{"compound": "OH-terminated α-Al2O3(0001) with 15.3 bridging OH nm⁻²", "system": "band of the symmetric Si-Cl stretch of Cl bonded to Si (mixed with the motion of the slab's own bonds; skeletal bend at Al bonded to six O; one mode per cell) at the reacting site after the step O-H* + Si(nPr)Cl3 → O-Si(nPr)Cl2* + HCl, simulation cell of 1.4 nm²", "method": "DFT-PBEsol", "remark": "not checked against measurements; the product may have lower forms; less sure, as it couples to atoms that were held; rough, from few k-points", "IR intensity per cell summed over both in-plane directions [km/mol]": 63}